1. reaction SiOCH(CH3)2* → CH3CH(CH3)O* + Si* on Si-terminated C54-TiSi2(111): r2SCAN+rVV10//rev-vdW-DF2 (remark: not checked against measurements; the surface itself rearranges) reaction energy E_rxn, non-interacting separate adsorbates -0.08 eV
2. RhAl (Pm-3m, no. 221), randomly placed Al vacancies, 2.8 per 100 lattice sites, or 6% of the Al sites, atoms at rest, averaged over directions: LDA + Kubo-Greenwood on PBEsol geometries (remark: not checked against measurements; the extrapolation to zero broadening is over 20% unsure) residual electrical resistivity 11.4 μΩ·cm, residual electrical resistivity normalized by defect concentration 4.0 μΩ cm per % of sites
3. Al(dmap)I adsorbed on Al-terminated θ-CuAl2(001), dmap: 1-dimethylamino-2-propoxide: rev-vdW-DF2 shortest aluminum-aluminum bond from adsorbate to surface 2.57 Å, nearest surface Al distance from adsorbate O 1.90 Å, longest carbon-carbon bond length in the adsorbate 1.53 Å, Al–O bond distance in the adsorbate 1.87 Å, C–O bond distance in the adsorbate 1.45 Å, Al–N bond distance in the adsorbate 2.10 Å
4. diamond cubic Si, Ag_Si defect, charge -2, spin 1/2, about C1 symmetry: DD-PBE0 on HSE06 geometries combined contribution of all silver atoms to the net spin magnetisation 0.16 electrons, combined contribution of all silicon atoms to the net spin magnetisation 0.84 electrons